Compound  Case  Method  Remark  H binding energy (positive if bound) relative to interstitial H 1.8 Å into amorphous Si3N4, Fermi level at mid-gap of GaN [eV]  Binding energy of H referenced to interstitial H (1.8 Å into the amorphous Si3N4), Fermi energy at the CBM of GaN, positive = bound [eV]
an N dangling bond (backed by two Si and one Ga) with added H near the interface of Si3N4 on the polar faces of GaN  1.1 Å into the amorphous Si3N4 from interface 1, the Ga face, (0001), of GaN against Si3N4  r2SCAN  one site in one model; a lower structure may be missing; not checked against measurements  0.01  0.01